Simulation summary

Formula  Symmetry  System  Functional  Density of states within about 0.4 eV of the Fermi energy [states/eV per atom]  Spin polarization near the Fermi level [%]  net spin magnetic moment per cell [μB]  Maximum local spin moment [μB]
V2Pt2SSe7  No. 6  I on the Se site (site 2 of 7), substitution level 1/14  BEEF-vdW  0.371  54.27  4.941  1.407